First-principles data

rev-vdW-DF2 gives Br adatom on Mo(110) already carrying 10.7 O atoms/nm² (1.12 nm² surface supercell) (remark: the layer has a lower arrangement that the search missed) a shortest interfacial Br–Mo bond, adsorbate Br to surface Mo of 2.68 Å.